Computed values

1. CoZn8 (P-62m): GGA-PBEsol density of states within about 0.4 eV of the Fermi level 0.482 states/eV per atom, largest spin moment on one atom 0.000 μB, spin polarisation near the Fermi level -33.94 %
2. monoclinic VSn₂S₄Se₂ (#12): rev-vdW-DF2 net magnetic moment 0.1 μB/atom